{"compound": "hexagonal aluminum diboride", "space_group": "#191", "system": "crystal structure from r2SCAN", "method": "HSE06 + Boltzmann transport with a constant mean free path", "remark": "the same calculation in r2SCAN missed its lab check", "apparent carrier density from the size of the mean Hall coefficient at 295 K [×10²² cm⁻³]": 4.72, "Hall mobility at 295 K per nm of mean free path [cm²/(V s)]": 1.44}
{"compound": "isolated neutral S–Rb atom pair", "system": "lowest-lying state found, taken as positive with the positive pole at Rb", "method": "scalar-relativistic r²SCAN", "dipole moment (0.5 Å apart) [D]": 1.05, "dipole moment (0.6 Å apart) [D]": 2.69, "dipole moment (0.7 Å apart) [D]": 2.88, "dipole moment (0.8 Å apart) [D]": 2.49, "dipole moment (0.9 Å apart) [D]": 2.03, "dipole moment (1 Å apart) [D]": 1.85}
{"compound": "Ta in place of one Si atom in the top plane of the Co/Si-terminated CoSi(100) surface", "method": "rev-vdW-DF2", "remark": "this method missed its lab check on pure metals; the clean slab may be magnetic", "substitution energy (Ta taken from solid Ta, Si returned to solid Si) [eV]": 1.13}
{"compound": "V_O + 2 H near the amorphous SiO2/amorphous InGaZnO4 interface, model 2", "system": "1.3 Å from interface 2 on the amorphous InGaZnO4 side", "method": "HSE06 hybrid DFT", "remark": "one site in one model", "net spin moment (charge state +2) [μB]": 0.00}
{"compound": "the reaction MoCl* + H* → Mo* + HCl* on Si-terminated Mo5Si3(110)", "method": "rev-vdW-DF2", "remark": "the saddle is mainly another motion than the bond's breaking", "Mo-Cl distance in the transition state (breaking bond) [Å]": 5.50, "Cl-H distance in the transition state (forming bond) [Å]": 1.31, "magnitude of the transition state's imaginary frequency (rigid slab) [cm-1]": 154, "net Bader charge on the adsorbate in the transition state [e]": -0.02, "zero-point correction to the forward barrier [eV]": -0.03}
{"compound": "the reaction 2 NH2* → NH3* + NH* on Hf/N-terminated HfN(100)", "method": "optB88-vdW//rev-vdW-DF2", "remark": "the same calculation in rev-vdW-DF2 missed its lab check; the program warned about an electronic state; the top lies below the separated reactants or products", "activation barrier from the separately adsorbed reactants [eV]": 0.75}
{"compound": "Si_2O≡Si dangling bond near the interface in Si(001)/SiO2/Hf0.5Zr0.5O2", "system": "0.5 Å into the Si from interface 4, the lower (001) face of Si against SiO2, total charge 0, reaction: Si• + H2 → Si-H + H", "method": "RPBE", "remark": "one path at one site in one model; the released atom ends up bonded, not free; the same calculation in HSE06 missed its lab check", "forward barrier [eV]": 1.14, "reverse barrier [eV]": 1.26, "reaction energy (final less initial state) [eV]": -0.12}
{"compound": "intermediate in the aqueous cleavage of the B-O bond of B(OH)F-OSi(OH)3 (a cluster model of borosilicate glass) by F⁻", "system": "3 further explicit waters, etchant at 1 mol/L, associative path; at this point: adduct", "method": "B3LYP-D4/C-PCM", "B-O distance (bond to the leaving group) [Å]": 1.436}
{"compound": "amorphous InGaZnO4 of low density (5.53 g/cm³)", "system": "Zn atom (neighbours O at 1.92, 1.96, 1.96 and 2.03 Å; nearest metal In at 2.91 Å), defect-free, quenched sample 2", "method": "r2SCAN meta-GGA", "remark": "not checked against measurements; a learned potential made the glass", "initial-state Zn 1s binding-energy shift (relative to its element's mean in the defect-free film) [eV]": 0.04}
{"compound": "H interstitial in amorphous In-Ga-Zn-O (In:Ga:Zn = 3:1:1)", "system": "realization no. 4 of the 168-atom cell, electron chemical potential at the CBM, atomic reference ½H2", "method": "HISS", "remark": "a learned potential made the glass; not checked against measurements; includes a lasting rearrangement of the glass", "formation energy at the most stable site (charge -1, as a hydroxyl beside two trapped electrons) [eV]": 0.70}
{"compound": "gaseous TiBr⁻", "system": "triplet, anion of: titanium monobromide", "method": "ωB97X-D3(BJ)", "zero-point energy [eV]": 0.014, "harmonic wavenumber [cm-1]": 229}
{"compound": "amorphous gallium zinc oxide with an atomic Ga:Zn ratio of 1:2", "system": "Zn atom (bonded to 4 O; 3.45 Å from the defect) at an O vacancy holding one H (charge +1; as H on metal; the missing O was bonded to 2 Ga and 1 Zn; nearest metals Ga at 1.8 Å, Zn at 1.9 Å, Zn at 2.5 Å, Ga at 3.2 Å and Zn at 3.6 Å)", "method": "LAK on r²SCAN geometries", "remark": "such values missed their lab check; a learned potential made the glass; includes a lasting rearrangement of the glass", "quadrupole coupling C_Q of ⁶⁷Zn [MHz]": -17.8}
{"compound": "one Co atom on free-standing monolayer 1H-WSe2 with one Se vacancy in the upper face", "system": "at the transition state for passing through", "method": "r²SCAN+rVV10", "deformation energy of the sheet [eV]": 2.97}
{"compound": "amorphous SiO2 with 4.1 OH per 100 Å² of surface", "system": "(2,4-dimethylpentadienyl)(ethylcyclopentadienyl)ruthenium adsorbed on a full inhibitor layer of bis(dimethylamino)dimethylsilane (bound by SiMe2(NMe2)2 + H* → SiC4H12N* + C2H7N; 2.1 per nm²), less one molecule per cell,, in-plane cell area 1.45 nm²", "method": "HSE06-D3(BJ)//r²SCAN+rVV10", "remark": "not checked against measurements; one patch of a glass that a learned potential made; the reference layer relaxed to a lower form; the slab has a lower form", "molecular adsorption energy (negative if bound) [eV]": -0.96}
{"compound": "Sb dissolved interstitially in a-SiCN:H with 39% H", "system": "EF halfway between the valence and conduction band edges", "method": "r²SCAN+rVV10 on r²SCAN geometries", "remark": "not checked against measurements; the glass is a bond-switching model", "most stable charge state [e]": 0.00}
{"compound": "interstitial O at the Σ75 (3 -4 0)/(2 -11 10) 52.2° asymmetric grain boundary in CsCl-type RuAl", "system": "number 41 of 127 candidate sites, most stable first, ranked by a machine-learned force field, solute areal density 0.75 nm⁻²", "method": "DFT (PBEsol)", "remark": "not checked against measurements", "segregation energy from its most stable site in bulk RuAl (negative if bound) [eV]": -0.47}